[rev-vdW-DF2] diamond(111), with one H on each top C atom, band of the C-H stretch of CH bonded to three C (4 modes per cell) at the reacting site after the step C-H* + MoO2Cl2 → C-MoO2Cl* + HCl, 0.9 nm² cell (remark: the product may have lower forms): avg. bond length (stretching bonds) = 1.108 Å
[harmonic transition-state theory on RPBE//rev-vdW-DF2] the reaction cyclo[C(CH3)(SiCl)CHCHCHCH]* → (MeCp)* + SiCl* on Si-terminated PtSi(011) (axes b < a < c) (remark: the surface itself rearranges; no saddle, as the path falls straight to the products): lg(k_fwd/s⁻¹) at 200 °C = 7.5, lg(k_fwd/s⁻¹) at 300 °C = 8.7, lg(k_fwd/s⁻¹) at 400 °C = 9.5
[ωB97X-D3(BJ)] gaseous Bi(SiH3)2⁻, singlet, anion of: bis(silyl)bismuth: distance between the central Bi atom and a coordinating Si atom = 2.565 Å, Si–Bi–Si angle = 86 deg
[r2SCAN+rVV10] Ru(0001) (clean surface), tetrakis(dimethylamido)hafnium adsorbed on a full inhibitor layer of 1,2,4-triazole (bound by triazole → C2H3N3*; 3.8 per nm²), 1.57 nm² cell: minimum Hf(molecule)–H(inhibitor) distance = 3.05 Å, z(Hf, precursor) − z(top heavy atom, undisturbed layer) = 3.9 Å, Bader net charge of the adsorbate = 0.02 e
[ωB97X-D3(BJ)] gaseous AlMe2(tBu)⁺, doublet, cation of: (tert-butyl)dimethylaluminium: minimum center–ligand bond length r(Al–C) = 1.920 Å, longest centre–ligand distance r_max(Al–C) = 2.219 Å, minimum C-Al-C angle = 110 deg, largest ∠C–Al–C = 140 deg
[r2SCAN+rVV10] M-phase (P21/c) ZrO2 (010) film with 6 layers of metal ions and vacuum on both sides, with 1 × (3 O replaced by 2 N) on each face per 27 Å² cell (remark: not checked against measurements): bulk-referenced out-of-plane strain between cation planes 1 and 2 (labeled from the surface, two-face average) = -5.9 %, bulk-referenced out-of-plane strain between cation planes 2 and 3 (labeled from the surface, two-face average) = 0.3 %, bulk-referenced out-of-plane strain between cation planes 3 and 4 (labeled from the surface, two-face average) = 0.0 %
[rev-vdW-DF2] surface reaction PH* → H* + P* on the Si-terminated MnP-type RhSi(011) surface (axes b < a < c) (remark: not checked against measurements): reaction energy relative to isolated adsorbed species, without coadsorbate interactions = -0.15 eV
[DFT-r2SCAN] amorphous In-Ga-Zn oxide (In:Ga:Zn = 1:3:2), O atom (neighbours Ga at 1.84 Å (which has 4 O), Ga at 1.88 Å (4 O), Zn at 1.96 Å (5 O); H at 2.25 Å; 2.25 Å from the defect) at interstitial H (charge 0; as H on metal; nearest metals Zn at 1.6 Å, In at 2.2 Å, Ga at 2.5 Å, Ga at 3.1 Å and Ga at 3.2 Å) (remark: a learned potential made the glass; the structure isn't a minimum in HSE06; this form is never the stable one in HSE06): ¹⁷O isotropic hfcc = -10.7 MHz, smallest-magnitude principal value of the ¹⁷O hyperfine tensor = 10.1 MHz, intermediate-magnitude principal value of the ¹⁷O hyperfine tensor = 10.6 MHz, principal value of A(¹⁷O) with the largest magnitude = -52.8 MHz